Calculated properties

When rhodium diffusing by the vacancy mechanism in titanium monocarbide (Fm-3m) (on the C sublattice, in a pair with one C vacancy) is calculated with r²SCAN, the QTAIM charge of Rh in the ground-state configuration is -1.14 e, the magnetic moment of the rhodium atom in the minimum-energy configuration is 0 μ_B, the defect-induced volume change upon relaxation, lowest-energy state is 15.8 Å³, the shortest Rh-Ti distance in the lowest-energy state is 2.19 Å and the shortest Rh-C distance in the lowest-energy state is 2.37 Å. We ran r²SCAN on substitutional rhodium on the zirconium site (Rh_Zr) in zirconium diboride (P6/mmm) and found that its QTAIM atomic charge q(Rh) is -0.14 e, its magnetic moment on the Rh atom is 0 μ_B, its relaxation volume ΔV_rel is -1.2 Å³ and its d_min(Rh-B) is 2.26 Å.